Calculated properties

formula; symmetry; system; theory; remark; result
amorphous In-Ga-Zn-O (In:Ga:Zn = 1:3:6); -; "O atom (neighbours Ga at 1.86 Å (which has 4 O), Ga at 1.89 Å (4 O), In at 2.17 Å (7 O); 3.36 Å from the defect) at an O vacancy (charge +2; the missing O was bonded to 1 Ga and 2 Zn; nearest metals Zn at 2.3 Å, Zn at 2.4 Å, Zn at 2.9 Å, Ga at 3.0 Å and Ga at 3.1 Å), 1 eV broadening, energy scale calibrated to ZnO's measured peak"; r2SCAN with a full core hole; "such values missed their lab check; a learned potential made the glass; includes a lasting rearrangement of the glass"; "leading-edge position of the O K-edge XAS at σ_abs = 0.25 Mb 532.74 eV; O K-edge XAS centroid (528–548 eV) 538.46 eV; photon energy of the 1st of 3 absorption maxima at the oxygen K edge 534.6 eV; E_peak (O K-edge XAS, 2nd of 3 peaks) 538.5 eV; photon energy at the 3rd of 3 O K-edge absorption maxima 545.9 eV"
an O vacancy near the interface of amorphous ZrO2 on amorphous SiO2; -; 5.6 Å into the amorphous SiO2 from interface 2, at a site bonded to 2 Si; r²SCAN; "one site in one model; includes a wider rearrangement of the stack; not converged with the cell's size; the same calculation in HSE06 missed its lab check"; thermodynamic transition level ε(+2/0) relative to the valence band maximum of amorphous ZrO2 1.86 eV
zinc-blende GaAs; F-43m; W on Ga's site, charge -1, atom: W with 4 As at 2.42 to 2.43 Å, part of the defect; r²SCAN; -; ground-state partial charge on tungsten from Bader analysis 0.70 e
H-terminated Ge(100)-(2×1) (one H per dimer atom); -; ordered monolayer of the alkene C13H26O (Ge-H* + R-CH=CH2 → Ge-CH2CH2R*, R = 11-hydroxyundecyl), 3.13 molecules per nm², 1 per cell; rev-vdW-DF2; "this kind of calculation missed its lab check; such changes were mostly too negative"; work function change upon coating (vacuum level shift, no band bending) -0.24 eV
vacancy-compensated Ca-substituted B1-AlN (dopant cation fraction 6.25%, 2.08% of N sites empty); -; stress-free, one quasi-random Al45Ca3N47 cell; LDA; not checked against measurements; lattice parameter a 4.074 angstrom
cubic gallium phosphide; -; Ag on the Ga site, net spin 2 μB at charge 0 and 1 μB at charge -1; DD-r2SCAN; "the spin is unsure; such values missed their lab check"; "Franck–Condon energy EFC in final charge state 0, from the ground-state geometry of initial charge state -1 0.11 eV; mean number of phonons emitted (Huang–Rhys factor) on relaxing in charge state 0 from the charge -1 geometry 6.1; effective phonon energy at charge 0, 0/-1 configuration coordinate 16 meV; Franck–Condon energy EFC in final charge state -1, from the ground-state geometry of initial charge state 0 0.12 eV; mean number of phonons emitted (Huang–Rhys factor) on relaxing in charge state -1 from the charge 0 geometry 6.3; effective phonon energy at charge -1, 0/-1 configuration coordinate 17 meV"
unsupported (110) slab of rutile SnO2 (space group P42/mnm) containing 2 cation layers; -; bare; HSE06 on r2SCAN+rVV10 geometries; "not checked against measurements; the k-mesh can miss a band edge"; depth of the bulk conduction band minimum below the mean vacuum level of the two faces 6.34 eV
complex of BBr2Cl with Al(CH3)2Br formed when BBr3 and Al(CH3)2Cl exchange ligands in the gas phase; -; singlet; ωB97X-D3(BJ); -; "separation of the aluminum and bromine atoms between which the reaction forms a bond 2.47 angstrom; Mayer bond order of the Al–Br bond formed in the reaction 0.59"
amorphous In-Zn oxide (In:Zn = 2:1); -; "Zn atom (bonded to 4 O; 3.42 Å from the defect) at interstitial H (charge +1; as a hydroxyl; nearest metals Zn at 2.4 Å, Zn at 2.5 Å, In at 2.6 Å, Zn at 2.6 Å and Zn at 3.0 Å)"; LAK on r2SCAN geometries; "such values missed their lab check; a learned potential made the glass"; C_Q(⁶⁷Zn) -10.7 MHz
monoclinic ZrO2; P21/c; As on O's site, on the O site with 4 Zr neighbours at a mean 2.21 Å, net spin 0 μB at charge +3 and 1 μB at charge +2, in a metastable form at charge +2; DD-r2SCAN; "it has rearranged away from the named sites; one charge is never the lowest (negative U)"; "ΔQ in the one-dimensional configuration coordinate diagram (+3/+2) 1.90 amu^½ Å; maximum atomic displacement between charge states +3 and +2 0.14 angstrom"
hydrogenated a-SiCN containing 21 atom % H (Si46N32C26H28 supercell); -; one NH3 molecule, at one cell's bottleneck, in a ring of 7 Si, 2 C and 5 N atoms, centred 1.33 Å from the nearest atom of the undisturbed glass, closest contact H to H 1.70 Å; transition-state theory on r2SCAN+rVV10; "not checked against measurements; the glass is a bond-switching model; bonds of the glass change; for the intact gas, which may also react with the glass; counted from a lower form of the glass; a lower path may be missing; uncertain by an order of magnitude or more; a real film may be far more permeable"; "log10(P in mol/m/s/Pa) for the given cell, dilute-gas regime, 200 °C -44.3; log10(P in mol/m/s/Pa) for the given cell, dilute-gas regime, 400 °C -35.7"
amorphous phase of InGaZnO4; -; reaction In-O + HBr → In-Br + H-O of one molecule with one In-O bond, at one 2.19 Å bond picked for a low transition state, with the attacked In bonded to 6 O, and the leaving O to 1 Zn and 3 In at angles of 93°, 98° and 128° to the bond; r2SCAN+rVV10; "this method missed its lab check on reaction energies; a learned potential made the glass; other bonds change too; the search is unsure in glasses with a metal; the molecule falls apart with no barrier; the attacked bond doesn't fully break"; ΔE_rxn (vs. free molecule + empty glass, negative = favourable) 0.05 eV
aqueous conversion of [Ru(C2H3O2)(OH)(H2O)4] (octahedral, singlet, ligand bound by 1 carboxyl O) to [Ru(C2H3O2)(OH)(H2O)3] (octahedral, singlet, ligand bound by 2 carboxyl O); -; "balanced by liquid water; ligand, in any protonation state: acetate"; ωB97M-V/SMD//B3LYP-D4 with no outer waters; not checked against measurements; change in standard Gibbs free energy at 25 °C 8.6 kJ/mol
OH-terminated α-cristobalite SiO2(101) with 4.9 OH nm⁻² as single silanols; -; "reaction O-AlEt2* + N2H4 → O-AlEt(NHNH2)* + C2H6 (co-reactant's ligand exchange; following O-H* + AlEt3 → O-AlEt2* + C2H6; the grafted Al is bonded to one O and one OH of the surface), 1.63 nm² cell"; transition-state theory on HSE06-D3(BJ)//r2SCAN+rVV10 with a ωB97M-V cluster correction; r2SCAN+rVV10 missed its lab check on barriers; "log10 of the rate constant (s⁻¹) for reaction from the adsorbed state at 100 °C 0.4; log10 of the rate constant (s⁻¹) for reaction from the adsorbed state at 200 °C 3.0; log10 of the rate constant (s⁻¹) for reaction from the adsorbed state at 300 °C 4.6; log10 of the rate constant (s⁻¹) for reaction from the adsorbed state at 400 °C 5.7"
WCl5 adsorbed on bare TiN(111), ending in Ti; -; coverage 1.08 per nm², intact; rev-vdW-DF2; "the same calculation in r2SCAN+rVV10 missed its lab check; at best metastable, as a reacted form is lower in r2SCAN+rVV10"; Ead (negative values indicate attraction to the surface) -8.11 eV
oxygen interstitial close to the amorphous ZrO2/amorphous Al2O3 interface; -; 0.9 Å into the amorphous Al2O3 from interface 1, bonded to 2 Al + 1 Zr at charge +2, bonded to 3 Al at charge -2, Fermi level at the VBM of amorphous ZrO2, against O2 molecules; HISS; "one site in one model; the defect moves or rebonds away from this site; not converged with the cell's size; not checked against measurements"; E^f (q = +1) -1.40 eV
FE-phase HfO2 (Pca21) with [Y] = 12.5% of cation sites, compensating [V_O] = 3.12% of O sites and the dopants filling consecutive cation c-planes one by one; -; stress-free, Hf28Y4O62 cell, uniform polarization reversal through the tetragonal structure; r2SCAN+rVV10; a more distorted form of the stress-free polar phase is lower; "saddle-point volume per cation site 33.66 Å³; theoretical VBM–CBM gap (at the transition state) 4.28 eV"
the reaction Si2Cl6* → 2 SiCl3* on Ni/Si-terminated NiSi(111) precovered with 0.6 iPr-dad per nm²; -; 1.54 nm² cell, iPr-dad: 1,4-diisopropyl-1,4-diazabutadiene; RPBE//rev-vdW-DF2; "only an estimate, as no saddle converged; the reactant is unbound in this method, so this means little"; forward barrier Ea,fwd, referenced to the adsorbed reactant 0.99 eV
Cu diffusion along the Σ11 (113)[1-10] symmetric tilt grain boundary in fcc Rh; -; -; RPBE; the same calculation in r2SCAN missed its lab check; "activation energy for diffusion along [1-10] (including any defect formation energy) 2.22 eV; activation energy for diffusion along [33-2] (including any defect formation energy) 2.85 eV; activation energy difference relative to bulk diffusion, along the easiest direction -0.99 eV; effective boundary activation energy with segregation, Qgb + E_seg, minus the bulk activation energy (lowest-Q direction) -1.11 eV"
MoO2Cl2 adsorbed on a clean amorphous HfO2 surface; -; coverage 0.84 per nm², intact; r2SCAN+rVV10; one small patch, and a learned potential made the glass; "surface distortion energy 1.81 eV; deformation energy of the adsorbate 2.44 eV; adsorbate-slab interaction energy, excluding deformation energies -7.33 eV; change in nonlocal dispersion energy on adsorption -0.44 eV; change in zero-point energy upon adsorption 0.04 eV; ω_max of the adsorbate (harmonic) 1039 cm^-1"
gaseous CoCl2(thf); -; name: dichloro(tetrahydrofuran)cobalt; binary-encounter-Bethe (BEB) theory on Hartree-Fock orbitals with an ωB97M-V threshold; not checked against measurements; "peak value of the total electron ionisation cross-section Q_ion 19.4 Å²; electron ionization (EI) cross-section peak energy 80 eV"
(110) surface of ZnF2; -; reaction Zn* + 2 F* + H2O(g) → Zn vacancy + ZnF(OH)(g) + HF(g) at a top Zn atom (originally bonded to 5 F), 1.65 nm² cell; ωB97M-V//r2SCAN+rVV10; r2SCAN+rVV10 missed its lab check on which materials etch; overall reaction energy, normalized per atom removed 4.15 eV
amorphous GaZnO_x (Ga/Zn = 5/1); -; O atom (bonded to 2 Ga and 1 Zn at 1.82 to 2.03 Å), defect-free, quenched sample 4; r2SCAN with semicore states; "such values missed their lab check; a learned potential made the glass"; nuclear quadrupole coupling constant C_Q of ¹⁷O 4.18 MHz
(100) silicon substrate, originally bare with buckled dimers in a p(2×2) pattern, that has taken up 3.4 × 10¹⁴ H atoms cm⁻²; -; recoil ejection of H from the surface, kick along the outward normal to the H atom, which has 1 H-Si bond to the surface and is outermost, 1.18 nm² cell at 0 K, one trajectory after a recoil of 3.7 eV; r2SCAN molecular dynamics; -; "ΔPE at 2.14 fs 1.09 eV; ΔPE at 4.94 fs 2.46 eV; ΔPE at 9.13 fs 3.10 eV; ΔPE at 15.1 fs 3.36 eV"
reaction NiCp(NO)* → Ni(NO)* + (Cp)* on Ni-terminated δ-Ni2Si(100) (axes b < a < c) precovered with 4.8 I per nm²; -; 1.05 nm² cell; rev-vdW-DF2; the saddle has no imaginary mode on a rigid slab; "Ni–C distance in the transition state, breaking bond 2.98 angstrom; total net Bader charge of the adsorbed species in the TS geometry -0.35 e; ZPVE correction to the forward barrier height 0.00 eV"
NF3/monolayer WSe2, freestanding; -; coverage 0.66 per nm², intact; rev-vdW-DF2//r2SCAN+rVV10; not checked against measurements; Ead (negative values indicate attraction to the surface) -0.14 eV
RuTi; Pm-3m; vacancy-mediated Ta diffusion, on Ti's site, paired with a vacancy of Ti; PBEsol on r2SCAN geometries; "not checked against measurements; activation energies built on it missed their lab check"; "Em (3D) 3.41 eV; highest saddle-point energy for solute jumps, relative to the most stable solute–vacancy pair 3.41 eV"
CH3CH(CH3)NC(CH3)NC(CH3)CH3_ads → CH3CH(CH2)NC(CH3)NC(CH3)CH3_ads + H_ads on aluminum-terminated NiAl(100); -; -; rev-vdW-DF2; -; "C–H distance in the transition state, breaking bond 1.47 angstrom; transition-state imaginary-mode wavenumber with immobile slab atoms, sign dropped 1363 cm^-1; total net Bader charge of the adsorbed species in the TS geometry -2.40 e; ZPVE correction to the forward barrier height -0.19 eV"
regular Al–O bond, near-interface, Al2SiO5 on GaN(0001); -; 1.4 Å into the amorphous Al2SiO5 from interface 1, the Ga face, (0001), of GaN against Al2SiO5, total charge 0, reaction: Al-O + H2 → Al-H + H-O; RPBE; "one path at one site in one model; the bonds that change differ from those named; not checked against measurements"; "energy of the reaction-path starting point relative to the neutral site and H2 at infinite separation 1.06 eV; relative energy of the transition state (zero: separated neutral site and H2 gas molecule) 3.55 eV; energy of the reaction-path end point relative to the neutral site and H2 at infinite separation 3.05 eV"
amorphous InGaO_x (In/Ga = 1/2); -; "Ga atom (bonded to 6 O; to 5 O without the defect; 3.86 Å from the defect) at an O vacancy holding one H (charge -1; as H on metal; the missing O was bonded to 1 In and 3 Ga; nearest metals Ga at 1.7 Å, Ga at 1.9 Å, Ga at 2.2 Å, In at 2.5 Å and Ga at 3.4 Å)"; LAK on r2SCAN geometries; "such values missed their lab check; a learned potential made the glass; it may ionize in a larger cell; metals trap two of the electrons, and in HSE06 such forms are almost never as stable as charge +1"; ⁷¹Ga QCC (C_Q) 14.2 MHz
C; Fd-3m; Sn on C's site next to a vacancy of C, charge +1, spin 1/2, about C2h symmetry; HSE06; -; "spin population summed over all C atoms 1.00 electrons; spin population summed over all Sn atoms 0.00 electrons"
wurtzite-structured Zn0.67Mg0.33O(0001) thin film with boron-terminated TiB2(0001) top and bottom electrodes shorted together; -; 8 cation planes thick, ordered alloy with zigzag chains of the rarer cation, AlB2-type TiB2 strained to fit the film, abrupt single-domain model, at the interface that the polarization points away from; r2SCAN+rVV10; "not checked against measurements; the electrode is strained by up to 7.3%; an electrode reconstructed"; "areal density of O(film)–B(electrode) contacts 11.0 per nm²; minimum O(film)–B(electrode) interatomic distance d_min 1.47 angstrom; mean separation of film O and electrode B atoms in contact across the interface 1.53 angstrom; areal density of Mg(film)–B(electrode) contacts 7.3 per nm²; minimum Mg(film)–B(electrode) interatomic distance d_min 2.59 angstrom; mean separation of film Mg and electrode B atoms in contact across the interface 2.64 angstrom"